First-principles data

At the HSE06 level, LN-type ZnTiO3 shows a ΔH_f of -2.50 eV/atom. In experiments on ZnTiO3 (R-3), the formation enthalpy is -309.1 kcal/mol (298 K).